Calculated properties

We ran PBEsol on r2SCAN geometries on Sb_W substitutional defect in amorphous W2C (mean over sites) (remark: not checked against measurements; a learned potential made the glass) and found that its substitution energy relative to bulk Sb and bulk W is 2.27 eV.
When the gas-phase dissociative ionization e⁻ + GaMe2(NEtMe) → GaMe2 + NEtMe⁺ (rearranged) + 2 e⁻ is calculated with CCSD(T)//ωB97X-D3(BJ) (remark: not checked against measurements), the thermodynamic threshold energy at 0 K is 8.78 eV.
We ran r2SCAN on a vacancy–aluminum defect pair (V_Zn–Al_Ga) in InGaZnO4 in P2/m, monoclinic (with its cations ordered, net spin 1 μB at charge +1 and 0 μB at charge 0) (remark: one charge is never the lowest (negative U); the spin is unsure; such values missed their lab check) and found that its effective mode energy in charge state +1, one-dimensional +1/0 configuration coordinate is 23 meV, its structural relaxation energy of the q = 0 state from the atomic positions of the q = +1 state is 1.28 eV, its HR factor, q = 0, starting at the q = +1 geometry is 42 and its effective mode energy in charge state 0, one-dimensional +1/0 configuration coordinate is 27 meV.
When an O atom (bonded to 2 In and 2 Zn at 1.94 to 2.49 Å) in amorphous ternary oxide containing indium and zinc in a mole ratio of 1 to 2 (defect-free, quenched sample 3) is calculated with HSE06 on r2SCAN geometries (remark: such values missed their lab check; a learned potential made the glass; the sign means little, as η is near 1), the nuclear quadrupole coupling constant C_Q of ¹⁷O is 1.47 MHz.